According to DD-RSH-CAM, S on O's site in Sr2(NO3)(OH)3 (space group P-62m) (site 3f at 0.81 0 0) has a (+2/0) thermodynamic transition level above the valence band edge of 3.33 eV and a (+2/0) thermodynamic transition level below the conduction band edge of 4.20 eV.